Simulation summary

[r2SCAN+rVV10] C6H6N2O in P21/c: formation energy relative to the convex hull = 181 meV atom⁻¹, cohesive energy per atom = 5.03 eV/atom, crystal density = 1.47 g cm⁻³
[r2SCAN+rVV10] KSbBr6 in P42/m: Vzz(K) = 0.141 ×10²¹ V/m², ηQ(K) = 0.00, size of the K NMR quadrupolar coupling CQ = 0.205 MHz, K NQR frequency ν_NQR (highest line) = 0.103 MHz, Vzz(Sb) = 2.44 ×10²¹ V/m², ηQ(Sb) = 0.06
[r²SCAN] Ti6Rh7Al16 in Fm-3m: volume magnetization μ0M = 0.019 T, spin polarization P at the Fermi energy = -8 %
[HSE] FrMgSb in P4/nmm: computed electronic band gap = 1.34 eV
[r²SCAN] Yb3Ge8 in P-1: computed electronic band gap = 0.00 eV
[r2SCAN+rVV10] C6H4O2NCl in P-1: number of electrons in occupied 2p states per N atom = 3.6, N 2p-band center vs. VBM (occupied states) = -3.22 eV, number of electrons in occupied 3p states per Cl atom = 5.1, Cl 3p-band center vs. VBM (occupied states) = -2.49 eV
[r2SCAN+rVV10] Y3Ag3Bi4 in I-43d: electron effective mass = 0.35 m0
[r2SCAN+rVV10] C3H4Cl2CuN2S in P21/c: shear modulus of elasticity = 9.3 GPa, tensile modulus = 24.3 GPa, Poisson's ratio (μ) = 0.30, crystal density = 2.40 g cm⁻³, K = 17.3 GPa, elastic anisotropy index Aᵁ = 3.5
[r²SCAN] Zr2AlSi in Amm2: imaginary dielectric function ε2 (interband only) at 3 eV = 14, imaginary dielectric function ε2 (interband only) at 5 eV = 9.1
[r²SCAN] CaPdAl9 in P63/mmc: ΔHf = -0.27 eV/atom
[r2SCAN+rVV10] C15H22O3 in P1: average atomic basin volume of carbon from Bader analysis = 8.8 Å³, average atomic basin volume of hydrogen from Bader analysis = 6.2 Å³, average atomic basin volume of oxygen from Bader analysis = 15.3 Å³
[r2SCAN + spin-orbit coupling] Cs3BiSb2O6 in P-3m1: valence-band spin splitting = 0.00 meV, linear spin-splitting coefficient for holes = 0.00 eV Å, conduction-band spin splitting = 0.00 meV, conduction-band spin-splitting constant α = 0.00 eV Å
[r²SCAN] YCo2Al3 in Cmcm: dNN(Co–Al) = 2.35 Å, dNN(Y–Al) = 3.01 Å
[r2SCAN+rVV10] Tl(H2S)(SH) in P-1: B0 = 10 GPa
[r²SCAN] Ca4PNBr2 in P2/m: mh* (∥ b) = 0.41 m0, hole effective mass at 10° from [101] = 8.7 m0
[r2SCAN+rVV10] C13H15NO4 in P-1: number of electrons in occupied 2p states per C atom = 2.7, C 2p-band center vs. VBM (occupied states) = -5.51 eV, number of electrons in occupied 1s states per H atom = 0.6, H 1s-band center vs. VBM (occupied states) = -5.68 eV, number of electrons in occupied 2p states per O atom = 4.2, O 2p-band center vs. VBM (occupied states) = -4.95 eV